| Crystal | Space group | System | Functional | Remark | CBM effective mass [m₀] |
|---|---|---|---|---|---|
| InAlB2N4 | Pm | +3% (010) biaxial strain | r²SCAN | - | 0.29 |
| PbZrO2Br2 | P4mm | - | LDA | - | 1.12 |
| ScInN2 | C2/m | - | PBE | doubtful: the differences between the cells may be largely numerical noise or rounding | 0.16 |
| Sc5InN6 | P2/m | - | RPBE | - | 0.30 |
| TiSnS4 | P3m1 | at 1.5 GPa | PBE+D3(BJ) | doubtful: the gap is so narrow that the bands may be inverted | 0.69 |
| Mg2SnGeN4 | Pc | -1% uniaxial strain along [001] | PBE | - | 0.21 |
| cubic double perovskite Ba2BiTaO6 | - | -0.75% [001] uniaxial strain | PBE | - | 0.68 |
| SrSi6N8 | Imm2 | -1.5% [001] uniaxial strain | r²SCAN | - | 1.66 |